Crystal & Space group & System & Method & Remark & E$_{surf}$ [J m⁻²] \\
\hline
trigonal Ca$_{2}$RuZn$_{6}$ (0001) & P-3m1 & 17.4-Å-thick slab & DFT (PBEsol) & - & 0.93 \\
hexagonal VRu$_{3}$ (0001) & P6$_{3}$/mmc & 4.2-Å-thick slab & r²SCAN+SOC & - & 2.35 \\
cubic FeSi (iron monosilicide) & Pm-3m & (110) face, 9.7-Å-thick slab & HISS & doubtful: it includes the strain energy of another functional's geometry & 2.40 \\
cubic ZrIrNiAl (110) & F-43m & 6.6-Å-thick slab & DFT (PBEsol) & - & 1.81 \\
hexagonal LiCl (lithium chloride) & P6$_{3}$/mmc & (10-10) face, 12.3-Å-thick slab & SCAN & doubtful: it includes the strain energy of another functional's geometry & 0.34 \\
Y2IrSi & Amm2 & (010) surface, 4.1 Å film & HSE12 & doubtful: it includes the strain energy of another functional's geometry & 1.38 \\
trigonal SrMgAg$_{2}$In$_{2}$ (11-20) & P-3m1 & 9.4-Å-thick slab & DFT (PBEsol) & - & 0.81 \\
FePt2Ni8 & C2/m & (100) surface, 18.5 Å film & DFT (PBEsol) & - & 2.61 \\
orthorhombic CdHg$_{2}$S$_{2}$Se (010) & Cmc2$_{1}$ & 10.9-Å-thick slab & PBEsol+D3(BJ) & doubtful: it includes the strain energy of another functional's geometry & 0.53 \\
orthorhombic PdNi$_{2}$P (001) & Cmcm & 6.5-Å-thick slab & DFT (r2SCAN) & - & 2.02 \\
MgPt2Al & P4/mmm & (110) surface, 10.2 Å film & HSE12s+SOC & doubtful: it includes the strain energy of another functional's geometry & 1.57 \\
trigonal ordered KHgAs$_{0.5}$Sb$_{0.5}$ (11-20) & P3m1 & 4.7-Å-thick slab & DFT (PBEsol) & - & 0.33 \\
monoclinic SrReO$_{3}$ (110) & C2/m & 15.6-Å-thick slab & HSEsol+SOC & doubtful: it includes the strain energy of another functional's geometry & 0.82 \\
Ag2Cu7Al3 & Imm2 & (010) surface, 5.5 Å film & DFT (r2SCAN) & - & 1.83 \\
trigonal Mg$_{2}$MnPd$_{3}$ (10-10) & P-3m1 & 11.4-Å-thick slab & DFT (PBEsol) & not the ground state & 1.56 \\
tetragonal YMnAu$_{4}$ (110) & P4/mmm & 7.5-Å-thick slab & hybrid DFT (HSE06) & doubtful: it includes the strain energy of another functional's geometry & 0.87 \\
tetragonal Mg$_{5}$In$_{2}$Ga (100) & I4/mmm & 11.1-Å-thick slab & DFT (PBEsol) & - & 0.72 \\
orthorhombic HfZrSn (010) & Pnma & 9.6-Å-thick slab & MACE-MPA-0 (machine-learned potential) & - & 1.39 \\
tetragonal Mg$_{5}$Zn$_{4}$Al$_{4}$ (101) & I4/m & 11.3-Å-thick slab & DFT-LDA & doubtful: it includes the strain energy of another functional's geometry & 0.97 \\
monoclinic AlNbO$_{4}$ (aluminum niobate) & C2/c & (010) face, 10.1-Å-thick slab & LAK & doubtful: it includes the strain energy of another functional's geometry & 1.43 \\
Ca2SiO4 & C2/c & (010) surface, 11.0 Å film & rigid-ion Morse (force field) & - & 0.85 \\
orthorhombic ordered Cd$_{0.8}$Zn$_{0.2}$S$_{0.8}$Se$_{0.2}$ (010) & Imm2 & 8.1-Å-thick slab & DFT (r2SCAN) & - & 0.43 \\
orthorhombic SrMg$_{4}$Ga$_{2}$ (100) & Cmmm & 11.3-Å-thick slab & r²SCAN+SOC & doubtful: it includes the strain energy of another functional's geometry & 0.92 \\
CuPtSb & F-43m & (110) surface, 6.4 Å film & PET-OMAD-S (machine-learned potential) & - & 1.01 \\
hexagonal Fe$_{3}$As (10-10) & P6$_{3}$/mmc & 4.3-Å-thick slab & DFT (PBEsol) & - & 1.16 \\
orthorhombic NbW$_{2}$Mo$_{3}$ (010) & Cmmm & 14.2-Å-thick slab & PET-MAD-S 1.6 (machine-learned potential) & - & 3.82 \\
monoclinic MgZrTiO$_{5}$ (100) & C2/m & 10.0-Å-thick slab & rMS-RPBEl & - & 1.13 \\
tetragonal La$_{2}$Sc$_{2}$Sb$_{2}$P (100) & I4/mmm & 9.6-Å-thick slab & hybrid DFT (HSE06) & doubtful: it includes the strain energy of another functional's geometry & 0.79 \\
InAlAsSb & Pmn21 & (100) surface, 6.5 Å film & DFT (r2SCAN) & - & 0.57 \\
monoclinic Sc$_{3}$Te$_{2}$Se$_{2}$ (001) & C2/m & 13.6-Å-thick slab & hybrid DFT (HSE06) & doubtful: it includes the strain energy of another functional's geometry & 0.30 \\
rhombohedral CaPuO$_{4}$ (11-20) & R-3m & 3.8-Å-thick slab & DFT (r2SCAN) & doubtful: it includes the strain energy of another functional's geometry & 0.73 \\
orthorhombic Cu$_{2}$SiSSe$_{2}$ (100) & Cmc2$_{1}$ & 17.0-Å-thick slab & MS-PBEl & doubtful: it includes the strain energy of another functional's geometry & 0.01 \\